DFT results

1. α-cadmium uranate: r2SCAN+rVV10 magnetic moment 0.00 μB per atom
2. orthorhombic HfNF [Pmmn, No. 59]: DFT-r2SCAN magnetic moment 0.00 μB per atom
3. cubic OsZr [Pm-3m, No. 221]: DFT-PBE magnetic moment 0.00 μB per atom
4. tetragonal zirconium monosulfide [P4/nmm, No. 129]: DFT-PBE magnetic moment 0.00 μB per atom
5. trigonal TbNa3Cl6 [P-3c1, No. 165]: r2SCAN+rVV10 (remark: 4f moments left out) magnetic moment 0.00 μB per atom
6. orthorhombic germanium difluoride [P212121, No. 19]: r2SCAN+rVV10 magnetic moment 0.00 μB per atom
7. TaReO6 [P21]: DFT-r2SCAN magnetic moment 0.00 μB per atom
8. orthorhombic CoLaGe [Pnma, No. 62]: DFT-r2SCAN magnetic moment 0.00 μB per atom
9. orthorhombic PbPdSr [Pnma, No. 62]: DFT-r2SCAN magnetic moment 0.00 μB per atom
10. cubic CoTaGe [F-43m, No. 216]: r2SCAN+rVV10 magnetic moment 0.00 μB per atom
11. rhombohedral yttrium bromide [R-3, No. 148]: r2SCAN+D4 magnetic moment 0.00 μB per atom
12. hexagonal Tl5Pt3Cs [P6/mmm, No. 191]: DFT-r2SCAN magnetic moment 0.00 μB per atom
13. hexagonal GdHTe [P-6m2, No. 187]: DFT-r2SCAN magnetic moment 0.00 μB per atom
14. Er3Ni2Bi3 [Imm2]: DFT-PBEsol (remark: 4f moments left out) magnetic moment 0.00 μB per atom
15. hexagonal Sn3CuNb5 [P63/mcm, No. 193]: DFT-r2SCAN magnetic moment 0.00 μB per atom
16. MoSi2-type Zr2Pd [I4/mmm]: DFT-r2SCAN magnetic moment 0.00 μB per atom
17. tetragonal HgTl2O2 [I4/mmm, No. 139]: r2SCAN+rVV10 magnetic moment 0.00 μB per atom
18. orthorhombic Al4ThSmPr [Pmmn, No. 59]: DFT-r2SCAN (remark: 4f moments left out) magnetic moment 0.15 μB per atom
19. hexagonal Al4HoPr [P6/mmm, No. 191]: DFT-r2SCAN (remark: 4f moments left out) magnetic moment 0.00 μB per atom; vs measured: Ho0.5Pr0.5Al2 (alloy): saturation moment per atom 1.13 μB (4.2 K)
20. tetragonal ZnV4Ge2Si [I4/mcm, No. 140]: DFT-r2SCAN magnetic moment 0.00 μB per atom
21. Na6ZnS4 [P63mc]: DFT-r2SCAN magnetic moment 0.00 μB per atom
22. Bi2CdO4 [C2/m]: r2SCAN+D4 magnetic moment 0.00 μB per atom
23. RbZn2(SeO3)2(OH) [P-1]: DFT-r2SCAN magnetic moment 0.00 μB per atom
24. rhombohedral Sc2Ba4Si2O11 [R-3m, No. 166]: DFT-r2SCAN magnetic moment 0.00 μB per atom
25. tetragonal Ba5Ge3H [I4/mcm, No. 140]: r2SCAN+rVV10 magnetic moment 0.00 μB per atom
26. trigonal Eu2H3Br [P-3m1, No. 164]: DFT-r2SCAN (remark: the magnetic order is undecided) magnetic moment 2.33 μB per atom
27. rhombohedral Pt4LaCs [R-3m, No. 166]: r2SCAN+rVV10 magnetic moment 0.00 μB per atom
28. YPtGe2 [Immm]: DFT-PBEsol magnetic moment 0.00 μB per atom
29. Li3LaSb2 [P-3m1]: DFT-r2SCAN magnetic moment 0.00 μB per atom
30. hexagonal Cu3CaLi2 [P6/mmm, No. 191]: DFT-r2SCAN magnetic moment 0.00 μB per atom
31. TmCuAs2 [I4/mmm]: DFT-r2SCAN (remark: 4f moments left out) magnetic moment 0.00 μB per atom
32. tetragonal HgCs2F4 [I4/mmm, No. 139]: rev-vdW-DF2 magnetic moment 0.00 μB per atom